At the ωB97M-V//ωB97X-D3(BJ) level, gaseous MoCp(CO)3 (name: tricarbonyl(cyclopentadienyl)molybdenum) (remark: not checked against measurements; may be wrong, to judge by measurements) shows an adiabatic electron affinity of 2.32 eV.
According to rev-vdW-DF2, CHNC(CH3)NC adsorbed on the Ru(10-15) surface (remark: this method missed its lab check) has a formation energy (against CH4(g), NH3(g) and H2(g)) of 3.84 eV.
According to RPBE//rev-vdW-DF2, surface-bound CHNH on aluminum-terminated RuAl(100) (remark: the same calculation in rev-vdW-DF2 missed its lab check) has a formation energy (against CH4(g), NH3(g) and H2(g)) of 1.62 eV.
According to GGA-PBEsol, Fe_{Ni} in nickel has a local moment on the solute of 2.6 μB and a change in the total moment from the defect of 1.9 μB.